dissociative attachment process e + AsF4 → F⁻ + AsF3 in the gas phase by B2GP-PLYP-D3(BJ)//ωB97X-D3(BJ) (remark: not checked against measurements) → thermochemical threshold at 0 K -1.94 eV